Simulation summary

coherent epitaxial Nb film on Rh(111) / r²SCAN+rVV10 / lower principal misfit strain (positive if stretched) (against its own bcc (110)) -18.7 % / higher principal misfit strain (positive if stretched) (against its own bcc (110)) -0.4 % / biaxial misfit strain (positive if stretched) (against fcc (111) at the same volume per atom) -8.7 %